Calculations on the second transition state in the aqueous cleavage of the Sn-O bond of Sn(OH)3-OIn(OH)2(H2O) (a cluster model of an oxide of In, Ga, Zn or Sn, such as IGZO or ITO) by H3PO4 (3 further explicit waters, etchant at 1 mol/L, a path on which the metal first binds the new group; at this point: H transfer) with B3LYP-D4/C-PCM yield a Sn–O(leaving group) distance of 2.354 angstrom and a magnitude of the imaginary wavenumber of 402 cm-1.
Calculations on the first intermediate in the aqueous cleavage of the Sn-O bond of SnF3-OSi(OH)3 (a cluster model of a silicate of Sn) by HF2⁻ (3 further explicit waters, etchant at 1 mol/L, a path on which the metal first binds the new group; at this point: with the bond whole and a new group other than water on the metal) with B3LYP-D4/C-PCM yield a Sn–O(leaving group) distance of 2.035 angstrom.